Computed values

Compound & Space group & System & Method & Result \\
\hline
Sn₀.₉₂₉Si₀.₀₇₁O₂ & P4₂/mnm & random alloy & HSE06 & computed band gap with spin-orbit coupling 2.86 eV; computed gap bowing 5.12 eV \\
ZnTi₀.₇₅Ge₀.₂₅O₃ & R-3 & random alloy & HSE06 & computed band gap with spin-orbit coupling 4.77 eV \\